When the band of the Si-O stretch of O bonded to Hf and Si (mixed with the Hf-O stretch of O bonded to Hf and Si; one mode per cell) at the reacting site before the step O-Hf(C5H5)(NMe2)2* → O-HfH(C5H5)(NMe2)* + MeN=CH2 (earlier: HfCp(NMe2)3 binds at O-H and loses NMe2 as HNMe2) on low-cristobalite SiO₂(101) (single-silanol coverage: 4.9 nm⁻²) (cell area 1.6 nm²) is calculated with r2SCAN+rVV10 (remark: such values missed their lab check in r2SCAN+rVV10), the harmonic wavenumber is 1055 cm-1 and the harmonic wavenumber with D in place of H is 1052 cm-1.